According to ωB97X-D3(BJ), the gas-phase reaction Ru(C2H5)Cp(CO)2 + Si(NH2)4 → Ru(C2H5)(NH2)(CO)2 + Si(NH2)3(cyclo[CHCHCHCHCH]) (second reactant: a molecular model of an amino group; surface modeled: silicon nitride) has a ΔS_rxn at 298 K and 1 bar of 42.8 J/(mol K) and a ΔZPE of reaction of -7.7 kJ mol⁻¹. According to ωB97X-D3(BJ), the gas-phase protolysis TiH(CH3)Cl2 + H2 → TiH2(CH3)Cl + HCl has a ΔS_rxn at 298 K and 1 bar of 28.4 J/(mol K) and a ΔZPE of reaction of 1.6 kJ mol⁻¹. According to ωB97X-D3(BJ), the gas-phase ligand exchange Cu(P(CH3)3)(acac) + Al(CH3)3 → Cu(P(CH3)3)(CH3) + Al(acac)(CH3)2 (acac: acetylacetonate) has a ΔS_rxn at 298 K and 1 bar of -19.3 J/(mol K) and a ΔZPE of reaction of 3.9 kJ mol⁻¹. At the ωB97X-D3(BJ) level, the gas-phase proton-transfer reaction In(NH₂)₂Cl + NH₃ → In(NH₂)₃ + HCl shows a ΔS_rxn at 298 K and 1 bar of -7.8 J/(mol K) and a ΔZPE of reaction of -11.1 kJ mol⁻¹. According to ωB97X-D3(BJ), the gas-phase ligand exchange HfI4 + Zn(C2H5)2 → Hf(C2H5)I3 + Zn(C2H5)I has a ΔS_rxn at 298 K and 1 bar of 18.3 J/(mol K) and a ΔZPE of reaction of -1.6 kJ mol⁻¹. At the ωB97X-D3(BJ) level, the gas-phase protolysis Cu(P(CH3)3)(acac) + CH3OH → Cu(P(CH3)3)(CH3O) + Hacac (Hacac: acetylacetone (enol), acac: acetylacetonate) shows a ΔS_rxn at 298 K and 1 bar of 23.5 J/(mol K) and a ΔZPE of reaction of 0.6 kJ mol⁻¹. At the ωB97X-D3(BJ) level, the gas-phase oxidative addition Cu(hfac) + NH3 → CuH(hfac)(NH2) (hfac: hexafluoroacetylacetonate) (remark: a species has a lower, rearranged form; a species is a high-lying triplet, not what would really form) shows a ΔS_rxn at 298 K and 1 bar of -124.3 J/(mol K) and a ΔZPE of reaction of -10.7 kJ mol⁻¹. At the ωB97X-D3(BJ) level, the gas-phase reaction of RhH(PF₃)₃ with SiH₂Cl₂ giving the oxidative-addition product RhH(SiH₂Cl)Cl(PF₃)₃ (remark: the path may end in a higher isomer of the product) shows a ΔS_rxn at 298 K and 1 bar of -186.2 J/(mol K) and a ΔZPE of reaction of 7.4 kJ mol⁻¹. According to ωB97X-D3(BJ), the gas-phase proton-transfer reaction Ta(CH₃)₃Cl₂ + HCOOH → Ta(HCOO)(CH₃)₃Cl + HCl has a ΔS_rxn at 298 K and 1 bar of -30.7 J/(mol K) and a ΔZPE of reaction of -8.1 kJ mol⁻¹. According to ωB97X-D3(BJ), the gas-phase proton-transfer reaction Al(CH₃O)Cl₂ + CH₃OH → Al(CH₃O)₂Cl + HCl has a ΔS_rxn at 298 K and 1 bar of -22.3 J/(mol K) and a ΔZPE of reaction of -10.1 kJ mol⁻¹. According to ωB97X-D3(BJ), the gas-phase silylation Sc(N(CH3)2)3 + SiH4 → Sc(N(CH3)2)2(SiH3) + HN(CH3)2 has a ΔS_rxn at 298 K and 1 bar of 43.9 J/(mol K) and a ΔZPE of reaction of 9.6 kJ mol⁻¹. At the ωB97X-D3(BJ) level, the gas-phase ligand-exchange reaction VCl₄ + Zn(C₂H₅)₂ → V(C₂H₅)Cl₃ + Zn(C₂H₅)Cl shows a ΔS_rxn at 298 K and 1 bar of 7.6 J/(mol K) and a ΔZPE of reaction of 0.3 kJ mol⁻¹. At the ωB97X-D3(BJ) level, the gas-phase addition MoO₂(acac)2 + NH₃ → Mo(NH₂O)(acac)2(OH) (acac: acetylacetonate) shows a ΔS_rxn at 298 K and 1 bar of -137.8 J/(mol K) and a ΔZPE of reaction of 12.3 kJ mol⁻¹. At the ωB97X-D3(BJ) level, the reaction of gaseous Mo(CH2CHCH2)Cp(CO)2 with TiCl₄ to give MoCpCl(CO)2 and Ti(CH₂CHCH₂)Cl₃ shows a ΔS_rxn at 298 K and 1 bar of 48.2 J/(mol K) and a ΔZPE of reaction of -6.4 kJ mol⁻¹. At the ωB97X-D3(BJ) level, the gas-phase ligand-exchange reaction HfI₄ + SiH₂Cl₂ → HfHI₃ + SiHCl₂I shows a ΔS_rxn at 298 K and 1 bar of 28.1 J/(mol K) and a ΔZPE of reaction of -4.3 kJ mol⁻¹. At the ωB97X-D3(BJ) level, the gas-phase ligand exchange Mo(CH2CHCH2)Cp(CO)2 + Al(CH3)3 → Mo(CH3)Cp(CO)2 + Al(CH2CHCH2)(CH3)2 shows a ΔS_rxn at 298 K and 1 bar of 23.7 J/(mol K) and a ΔZPE of reaction of -3.0 kJ mol⁻¹. According to ωB97X-D3(BJ), the gas-phase ligand exchange Ir(acac)3 + AlH3 → IrH(acac)2 + AlH2(acac) (acac: acetylacetonate) has a ΔS_rxn at 298 K and 1 bar of 46.6 J/(mol K) and a ΔZPE of reaction of 8.3 kJ mol⁻¹. At the ωB97X-D3(BJ) level, the gas-phase abstraction Ni(EtCp)2 + CH3 → Ni(cyclo[C(CHCH3)CHCHCHCH])(EtCp) + CH4 shows a ΔS_rxn at 298 K and 1 bar of -17.1 J/(mol K) and a ΔZPE of reaction of 8.8 kJ mol⁻¹. At the ωB97X-D3(BJ) level, the gas-phase ligand exchange MoO2I2 + Al(N(CH3)2)3 → MoO2(N(CH3)2)I + Al(N(CH3)2)2I shows a ΔS_rxn at 298 K and 1 bar of 19.7 J/(mol K) and a ΔZPE of reaction of 1.5 kJ mol⁻¹. According to ωB97X-D3(BJ), the gas-phase ligand-exchange reaction ReF₆ + SiH₂Cl₂ → ReClF₅ + SiH₂ClF has a ΔS_rxn at 298 K and 1 bar of 13.7 J/(mol K) and a ΔZPE of reaction of 2.1 kJ mol⁻¹. At the ωB97X-D3(BJ) level, the gas-phase reaction of RhCl₃ with H₂O giving the oxidative-addition product RhH(OH)Cl₃ (remark: a ground state's spin is unsure; a species has a lower, rearranged form) shows a ΔS_rxn at 298 K and 1 bar of -135.6 J/(mol K) and a ΔZPE of reaction of 1.5 kJ mol⁻¹. According to ωB97X-D3(BJ), the gas-phase ligand exchange TiH3Br + SiH4 → TiH4 + SiH3Br has a ΔS_rxn at 298 K and 1 bar of -1.6 J/(mol K) and a ΔZPE of reaction of -3.8 kJ mol⁻¹. According to ωB97X-D3(BJ), the gas-phase ligand-exchange reaction SiHF₃ + SiH₄ → SiH₂F₂ + SiH₃F has a ΔS_rxn at 298 K and 1 bar of 18.3 J/(mol K) and a ΔZPE of reaction of 3.1 kJ mol⁻¹. According to ωB97X-D3(BJ), the gas-phase ligand exchange via proton transfer ReF₆ + CH₃CH(CH₃)OH → Re(CH₃CH(CH₃)O)F₅ + HF has a ΔS_rxn at 298 K and 1 bar of -23.1 J/(mol K) and a ΔZPE of reaction of -2.7 kJ mol⁻¹.